LaBr2 (lanthanum(II) bromide), Se atom occupying a Br lattice site in a sheet, 1 out of 24
functional: WC
computed gap between filled and empty levels: 0.000 eV

monoclinic SbAlTe3 (P21/m)
functional: DFT-HSE06
remark: doubtful: the gap is so narrow that the bands may be inverted
mean electron mass: 0.21 m_e

NiGeP3 (Cc), (010) surface, 15.8 Å film
functional: r2SCAN+rVV10
work function: 4.60 eV

monoclinic Cd4Mg2S3Se3 (P2/m), Te atom occupying a Se lattice site (next to 2 Cd and 4 Mg), 1 out of 6
functional: DFT-r2SCAN
substitution energy: 1.17 eV

tetragonal double perovskite strontium zinc tungstate, (100) face, thickness t = 8.3 Å
functional: DFT-r2SCAN
electron affinity: 3.08 eV

monoclinic Ni6Sc2Si (C2/m)
functional: r2SCAN+rVV10
energy of formation: -0.53 eV/atom

Co3Pt3Ni2 (Immm), (100) surface, 3.6 Å film
functional: PET-OMat-S (machine-learned potential)
surface energy: 2.14 J/m2

Sc4Co2Cu (R-3m), (0001) surface, 21.1 Å film
functional: DFT-r2SCAN
density of states within about 0.2 eV of the Fermi level: 0.709 states/eV per atom